{"compound": "Si3C2Ge", "space_group": "P21", "method": "DFT-PBEsol", "N(E) within ~0.4 eV of EF [states/eV per atom]": 0.178}
{"compound": "MnCo2", "space_group": "P-3m1", "method": "WC", "N(E) within ~0.4 eV of EF [states/eV per atom]": 1.518}
{"compound": "strontium niobium oxide (SrNb3O6)", "space_group": "R3m", "method": "DFT-PBEsol", "N(E) within ~0.4 eV of EF [states/eV per atom]": 0.441}
{"compound": "tantalum niobium nitride (Ta5NbN6)", "space_group": "Pm", "system": "neutral Nb antisite on the Ta site (site 3 of 5), 24 atoms per supercell", "method": "DFT-PBEsol", "remark": "doubtful", "N(E) within ~0.4 eV of EF [states/eV per atom]": 0.117}
{"compound": "indium arsenide (InAs)", "space_group": "R-3m", "system": "Fe atom occupying an In lattice site, +0.8% (111) epitaxial strain, dopant fraction 1/16", "method": "DFT-PBEsol", "remark": "doubtful: the k-mesh, or the interpolation on it, may be too coarse", "N(E) within ~0.4 eV of EF [states/eV per atom]": 0.523}
{"compound": "intermetallic Zr2Ir", "space_group": "I4/mcm", "system": "neutral Zr antisite on the Ir site, 24 atoms per supercell", "method": "DFT (r2SCAN)", "N(E) within ~0.4 eV of EF [states/eV per atom]": 1.041}
{"compound": "calcium aluminum silicide (CaAl2Si2)", "space_group": "P-3m1", "system": "Ga atom occupying a Si lattice site, 25% Ga doping", "method": "MS2", "N(E) within ~0.4 eV of EF [states/eV per atom]": 0.184}
{"compound": "iron nickel boride (FeNiB2)", "space_group": "Pmc21", "method": "DFT-PBEsol", "N(E) within ~0.4 eV of EF [states/eV per atom]": 0.443}
{"compound": "RuO2", "space_group": "P42/mnm", "system": "Al substituting for Ru, 1 in 8", "method": "DFT (r2SCAN)", "N(E) within ~0.4 eV of EF [states/eV per atom]": 0.590}
{"compound": "NaAgSc2Te2Se2", "space_group": "P4/mmm", "method": "optB86b-vdW", "N(E) within ~0.4 eV of EF [states/eV per atom]": 0.315}
{"compound": "NiO", "space_group": "Fm-3m", "system": "Al substituting for Ni, 25% Al", "method": "DFT (LDA)", "remark": "not the ground state", "N(E) within ~0.4 eV of EF [states/eV per atom]": 0.658}
{"compound": "Sn4S5Te3", "space_group": "R3m", "method": "rVV10", "N(E) within ~0.4 eV of EF [states/eV per atom]": 0.248}
{"compound": "tantalum tungsten molybdenum nitride (TaW2Mo2N5)", "space_group": "P-6m2", "method": "DFT (r2SCAN)", "N(E) within ~0.4 eV of EF [states/eV per atom]": 0.479}
{"compound": "intermetallic AlCu", "space_group": "R-3m", "method": "DFT-PBE", "N(E) within ~0.4 eV of EF [states/eV per atom]": 0.326}
{"compound": "TaNb5As3P3", "space_group": "Cm", "system": "Si atom occupying an As lattice site (next to 4 Nb and 2 Ta), 11.1% Si doping", "method": "rev-vdW-DF2", "N(E) within ~0.4 eV of EF [states/eV per atom]": 0.297}
{"compound": "calcite-type TiBO3", "method": "SCAN", "remark": "doubtful", "N(E) within ~0.4 eV of EF [states/eV per atom]": 0.473, "spin polarisation near the Fermi level [%]": 100}
{"compound": "HfReS2Te2", "space_group": "Imm2", "method": "WC", "N(E) within ~0.4 eV of EF [states/eV per atom]": 0.473}
{"compound": "intermetallic Au2In3Sn", "space_group": "R-3m", "system": "Cd atom occupying an Au lattice site (next to 5 In and 3 Sn), 25% Cd doping", "method": "DFT-PBE", "N(E) within ~0.4 eV of EF [states/eV per atom]": 0.365}
{"compound": "intermetallic ZnAl", "space_group": "R-3m", "system": "neutral Al antisite on the Zn site, 50 atoms per supercell", "method": "optB86b-vdW", "remark": "doubtful: the k-mesh, or the interpolation on it, may be too coarse", "N(E) within ~0.4 eV of EF [states/eV per atom]": 0.316}
{"compound": "SbTaS2Se2", "space_group": "P-6m2", "system": "I atom occupying a S lattice site, 12.5% I doping", "method": "DFT-PBE", "N(E) within ~0.4 eV of EF [states/eV per atom]": 0.536}
{"compound": "titanium tin selenide (TiSnSe4)", "system": "Bi atom occupying a Se lattice site (next to 1 Sn and 2 Ti) in a sheet, 12.5% Bi doping", "method": "RPBE+SOC", "N(E) within ~0.4 eV of EF [states/eV per atom]": 0.296}
{"compound": "Fe2P-type Pt2Ge", "method": "MS2", "N(E) within ~0.4 eV of EF [states/eV per atom]": 0.207}
{"compound": "Ge2SiC", "space_group": "P3m1", "method": "DFT (LDA)", "N(E) within ~0.4 eV of EF [states/eV per atom]": 0.187}
{"compound": "AsSbSeTe2", "space_group": "C2", "method": "DFT-PBE", "N(E) within ~0.4 eV of EF [states/eV per atom]": 0.547}
{"compound": "strontium palladium gold germanide (Sr2Pd3AuGe4)", "space_group": "C222", "method": "DFT-PBEsol", "N(E) within ~0.4 eV of EF [states/eV per atom]": 0.495, "formation energy referenced to the I4/mmm phases of SrPd2Ge2 and SrAu2Ge2 [meV/atom]": -0.266}
{"compound": "YCI", "system": "Br atom occupying an I lattice site in a sheet, site fraction 1/8", "method": "DFT-PBE", "N(E) within ~0.4 eV of EF [states/eV per atom]": 0.237}
{"compound": "BaZn2P2", "space_group": "I4/mmm", "method": "DFT-PBEsol", "N(E) within ~0.4 eV of EF [states/eV per atom]": 0.069}
{"compound": "intermetallic IrCo2NiAl4", "space_group": "P4/mmm", "system": "Zn atom occupying a Ni lattice site, site fraction 1/4", "method": "DFT-PBEsol", "N(E) within ~0.4 eV of EF [states/eV per atom]": 0.395, "spin polarisation near the Fermi level [%]": 7.61, "maximum atom-resolved spin moment [μB]": 0.487}
{"compound": "intermetallic Cu3Al5", "space_group": "Pm", "method": "DFT-PBEsol", "N(E) within ~0.4 eV of EF [states/eV per atom]": 0.315}
{"compound": "Mn2AlB2 MAB phase", "space_group": "Cmmm", "system": "C substituting for B, 1 in 10", "method": "DFT-PBE", "N(E) within ~0.4 eV of EF [states/eV per atom]": 0.602, "spin polarisation near the Fermi level [%]": 30.09, "total magnetic moment per cell [μB]": 5.208, "maximum atom-resolved spin moment [μB]": 0.602}
{"compound": "MoN", "space_group": "P63/mmc", "system": "Bi substituting for Mo (site 2 of 2), 1 in 16", "method": "RPBE", "N(E) within ~0.4 eV of EF [states/eV per atom]": 0.433}
{"compound": "titanium cobalt silicide (TiCoSi)", "space_group": "Pnma", "method": "DFT (LDA)", "N(E) within ~0.4 eV of EF [states/eV per atom]": 0.769}